Calculated properties

| Formula | Symmetry | Case | Theory | Remark | Step dipole moment per period (positive if it lowers the work function) [D] |
|---|---|---|---|---|---|
| Mo | Im-3m | [0-11] step (for a miscut toward (100)) on the (211) surface, unreconstructed, one layer high, from the vicinal (833) surface with terraces 9.9 Å wide | PBEsol | such dipoles came out smaller than the few measured ones | 0.150 |